ordered Si1.5Ge0.5C (100) (C2, no. 5), 9.9 Å thick layer; PBEsol; mean distance to the nearest neighbour 1.953 Å; distance between the film's outermost nuclei 9.665 Å; shortest distance between two atoms 1.791 Å
cesium hexafluoroantimonate (11-20) (R-3, no. 148), 7.6 Å thick layer; r2SCAN; mean distance to the nearest neighbour 2.043 Å; distance between the film's outermost nuclei 6.899 Å; shortest distance between two atoms 1.887 Å